First-principles data

crystal & symmetry & case & functional & remark & harmonic average of the effective mass of holes over crystal directions [m0] \\
\hline
phosphorus(III) fluoride & Ama2 & -1.5% biaxial strain in the (100) plane & rev-vdW-DF2 & doubtful & 6.026 \\
RbMnBiCl$_6$ & P312 & - & DFT-PBEsol & doubtful & 4.158 \\